Calculated properties

| crystal | symmetry | functional | CIE 1976 lightness | redness (a*) | CIE b* | CIE 1976 a,b chroma |
|---|---|---|---|---|---|---|
| Y3Mg3Pt2Cu | P-62m | r2SCAN | 83 | -3 | 7 | 8 |
| NbV₂Ru intermetallic | Fm3̄m | r2SCAN | 85 | 0.00 | -1 | 1 |
| Rb₂PaO₄ (rubidium protactinium oxide) | I4/mmm | r2SCAN | 46 | -12 | 5 | 13 |
| DyPd₂Ge₂ (dysprosium palladium germanide) | I4/mmm | r2SCAN | 74 | 7 | 8 | 11 |
| PdAu₂Bi₄ intermetallic | C2/m | r2SCAN+rVV10 | 89 | -1 | 7 | 7 |
| Sc3NbCo4 | I4/mmm | r2SCAN | 77 | -2 | -2 | 3 |
| Ca₂IrPd₃Ga₄ intermetallic | P4̄m2 | r2SCAN | 86 | -3 | 7 | 7 |
| Eu₅Bi₃ intermetallic | P6₃/mcm | r2SCAN+rVV10 | 69 | -4 | -1 | 5 |
| MgRh₂ intermetallic | Cm | r2SCAN | 86 | 1 | 2 | 2 |
| V₄O₉ (vanadium oxide) | Pnma | r2SCAN+U | 50 | -3 | 0.00 | 3 |
| VNi₁₅Ge₄ (vanadium nickel germanide) | P4/mmm | r2SCAN | 86 | -1 | 6 | 6 |
| Ta2NbRu3 | Pmma | r2SCAN | 80 | 0.00 | -1 | 1 |